DFT results

Ag1 Cu2 Sn3 [R-3c] by r²SCAN-L (remark: doubtful: it includes the strain energy of another functional's geometry) => ΔH$_{mix}$ relative to SnCu (P63/mmc) and SnAg (P63/mmc) 26.91 meV/atom